Within SevenNet-l3i5+D3(BJ) (machine-learned potential), ordered InP0.2As0.8 (I-4m2) (biaxially strained by +2.4% in the (001) plane) (remark: without LO-TO splitting) is found to have a highest zone-center phonon frequency of 313 cm-1. Within DFT (r2SCAN), ordered Mg0.2Cd0.4Hg0.4Se (R3m) is found to have a mean electron effective mass of 0.05 m_e. SrMg3O4 (Pm-3m) was studied in AFQMC, where its cohesive energy equals 4.829 eV/atom. Within hybrid DFT (HSE06), nine-layer rhombohedral barium ruthenate (ε_[0001] = +0.8%, uniaxial) is found to have a density of states within about 0.4 eV of the Fermi level of 0.359 states/eV per atom, an energy relative to the unstrained cell of 0.657 meV/atom and a uniaxial stress, positive in tension of 1.900 GPa. Within DFT (PBEsol), Cs2Rb2NaAg3S4 (Fmm2) (with the lattice vectors of Cs2Rb2K3NaS4) (remark: without LO-TO splitting) is found to have a highest zone-center phonon frequency of 192 cm-1. Within DFT (PBEsol), HfTa3Rh4 (Cm) (biaxially strained by -0.8% in the (001) plane) is found to have a longest distance from Rh to its first shell of neighbours of 3.247 Å and a strain normal to the (001) plane of 0.665 %. Ti4WCu3 (P4/mmm) was studied in DFT (PBEsol), where its elastic constant C33 equals 180.4 GPa, its elastic constant C44 equals 68.23 GPa, its largest spin moment on one atom equals 0.597 μB, its Poisson's ratio (Hill average) equals 0.347, its longitudinal speed of sound in a polycrystal equals 5.215 km/s and its transverse speed of sound in a polycrystal equals 2.523 km/s. SrPbMo2O8 (I-4) was studied in DFT (r2SCAN), where its mean lattice thermal conductivity at 300 K equals 1.585 W/(m K), its lattice thermal conductivity across the c axis at 300 K equals 1.664 W/(m K), its lattice thermal conductivity along the c axis at 300 K equals 1.427 W/(m K) and its mean lattice thermal conductivity at 300 K with a single isotope of each element equals 1.591 W/(m K).